With r2SCAN, we obtain for amorphous W69Y31 (remark: a learned potential made the glass; not converged) an absolute thermoelectric power at 300 K of 2.3 uV/K.